compound & case & method & remark & result \\
\hline
hydroxylated monoclinic HfO2(-111), with 2.3 terminal OH, 2.3 bridging OH and 2.3 H2O per nm² & one impact of a neutral 50 eV Ar atom, θ = 0° from the surface normal, impact parameter b = 1.16 Å (H, height 0.2 Å) and 1.18 Å (O, depth 0.3 Å), T_slab = 0 K, depth = 0 at the topmost host atom, negative above & r2SCAN molecular dynamics & the total energy wasn't well conserved; one trajectory, not a mean & ΔPE at 176.5 fs 18.34 eV; ΔPE at 216.6 fs 18.73 eV; ΔPE at 298.3 fs 17.69 eV \\
Si(110) with an on-top H monolayer (one per top Si) in which F replaces H at an areal density of 2.4 nm⁻² & recoil ejection of F from the surface, individual trajectory of fluorine recoiling perpendicularly outward from the very top of the slab, initial kinetic energy 7.028 eV, 1 F–Si bond to the surface, 0 K, 1.25 nm² cell & r2SCAN molecular dynamics & - & ΔPE at 6.6 fs 1.32 eV; ΔPE at 14.26 fs 2.87 eV; ΔPE at 23.14 fs 4.01 eV; ΔPE at 33.64 fs 4.84 eV; ΔPE at 47.14 fs 5.48 eV; ΔPE at 62.14 fs 5.75 eV \\
rearranged form of amorphous Al2O3 with OH & recoil ejection of H2O from the surface, kick along the outward normal to the group H2O as a whole, which has 1 O-Al bond to the surface and whose O lies 1.98 Å below the highest atom, 1.11 nm² cell at 0 K, one trajectory after a recoil of 1.923 eV & r2SCAN molecular dynamics & may be off, as the trajectory didn't conserve energy well; a learned potential made the glass & ΔPE at 13.3 fs 0.72 eV; ΔPE at 31.3 fs 0.89 eV; ΔPE at 56.8 fs 1.25 eV; ΔPE at 86.8 fs 1.53 eV; ΔPE at 122.8 fs 1.44 eV; ΔPE at 161.8 fs 1.38 eV \\
initially bare Cu(111), after adding 9.1 Cl per nm² & one impact of a neutral 15 eV Ar atom, incident along the normal, aimed at a point 0.1 Å from the highest atom, which is Cl, on a line that passes 0.11 Å from Cl 1.6 Å above the top and 1.10 Å from Cu 0.4 Å below the top, slab at 0 K, depths below the host's highest atom, negative above it & r2SCAN molecular dynamics & one trajectory, not a mean & ΔPE at 1.3 fs -0.01 eV; ΔPE at 8.9 fs 0.07 eV; ΔPE at 16.7 fs 1.01 eV; ΔPE at 25.1 fs 5.73 eV; ΔPE at 29.5 fs 7.97 eV; ΔPE at 58.3 fs 5.81 eV \\
α-cristobalite SiO2(101) with 2.4 OSiMe3 and 2.4 OH per nm² & recoil ejection of Si(CH3)3 from the surface, kick along the outward normal to the group Si(CH3)3 as a whole, which has 1 Si-O bond to the surface and whose Si lies 2.25 Å below the highest atom, 1.63 nm² cell at 0 K, one trajectory after a recoil of 9.128 eV & r2SCAN molecular dynamics & - & ΔPE at 11.8 fs 1.51 eV; ΔPE at 23.8 fs 3.11 eV; ΔPE at 37.3 fs 4.58 eV; ΔPE at 55.3 fs 5.53 eV; ΔPE at 74.8 fs 6.10 eV; ΔPE at 98.8 fs 6.30 eV \\
monolayer of MoS2, then modified (S replaced by 2 O: 2.9 per nm²) & recoil ejection of S from the surface, one trajectory with 7.75 eV imparted along the outward normal to S lying 2.17 Å below the uppermost atom and held to the surface by 4 S-Mo bonds, 1.40 nm² surface cell at 0 K & r2SCAN molecular dynamics & - & ΔPE at 106.12 fs 6.45 eV; ΔPE at 130.12 fs 6.40 eV; ΔPE at 151.12 fs 6.01 eV; ΔPE at 172.12 fs 5.86 eV \\
Mo(110) without adsorbates & one impact of a neutral 25 eV Kr atom, θi = 0° from the normal, aim point 0.1 Å off the topmost Mo, impact parameter b = 0.10 Å (top Mo) and 1.47 Å (Mo, 2.1 Å deep), T_slab = 0 K, depth = 0 at the topmost host atom, positive downward & r2SCAN molecular dynamics & one trajectory, not a mean & ΔPE at 1.3 fs -0.04 eV; ΔPE at 9.8 fs -0.05 eV; ΔPE at 18.4 fs 0.03 eV; ΔPE at 27 fs 1.07 eV; ΔPE at 36.4 fs 10.78 eV; ΔPE at 41 fs 14.85 eV \\
rearranged form of amorphous InGaZnO4 with OH, then modified (OH replaced by Br: 6.9 per nm²) & recoil ejection of InBr from the surface, kick along the outward normal to the group InBr as a whole, which has 3 In-O and 2 In-Br bonds to the surface and whose In lies 1.83 Å below the highest atom, 1.16 nm² cell at 0 K, one trajectory after a recoil of 8.896 eV & r2SCAN molecular dynamics & a learned potential made the glass & ΔPE at 197.04 fs 6.13 eV; ΔPE at 248.04 fs 6.01 eV; ΔPE at 305.03 fs 5.74 eV; ΔPE at 374.03 fs 6.27 eV; ΔPE at 437.03 fs 6.37 eV \\
initially bare TiN(100), then modified (added O: 22.4 per nm²) & recoil ejection of O from the surface, kick along the outward normal to the O atom, which has 2 O-Ti bonds to the surface and is outermost, 0.71 nm² cell at 0 K, one trajectory after a recoil of 9.905 eV & r2SCAN molecular dynamics & - & ΔPE at 5.1 fs 2.01 eV; ΔPE at 11.27 fs 5.21 eV; ΔPE at 18.16 fs 6.86 eV; ΔPE at 28.89 fs 7.91 eV; ΔPE at 42.97 fs 8.68 eV; ΔPE at 59.72 fs 8.93 eV \\
(110)-oriented GaAs with 1.5 × 10¹⁴ chlorine atoms/cm² added to its bare surface & recoil ejection of AsCl from the surface, 1.35 nm² cell, 0 K, one simulation of a 6.19 eV kick along the outward normal to the whole AsCl unit, which is anchored by 3 As-Ga bonds and whose As sits 1.99 Å below the top atom & r2SCAN molecular dynamics & - & ΔPE at 201.25 fs 4.62 eV; ΔPE at 277.16 fs 4.36 eV \\
H/Si0.5Ge0.5(100)-(2×1) (1 H per dimer atom) + HCl (4.9 nm⁻²) & recoil ejection of H from the surface, single recoil event of 3.443 eV, H knocked outward at 0° to the surface normal, starting 1.98 Å below the highest atom, 1 H-Ge bond to the substrate, 1.22 nm² supercell at 0 K & r2SCAN molecular dynamics & - & ΔPE at 41.34 fs 3.22 eV \\
Cl-exchanged β-Si3N4(0001) (6.0 NH2 and 6.0 NH per nm², 6.0 NH2→Cl exchanges per nm²) & one impact of a neutral 50 eV Ar atom, 0° incidence (along the normal), aimed 0.1 Å from the top Si atom, passing an Cl 1.7 Å above the top at 1.00 Å and an Si 0.1 Å below the top at 0.10 Å, slab temperature 0 K, depths from the uppermost host atom, positive into the slab & r2SCAN molecular dynamics & one trajectory, not a mean & ΔPE at 320.9 fs 14.80 eV \\